Calculated properties

NbWMo₆ (space group Pmmm), superlattice with a 1 + 1 repeat / PBE / average distance between Nb and its 8 nearest neighbours 2.769 Å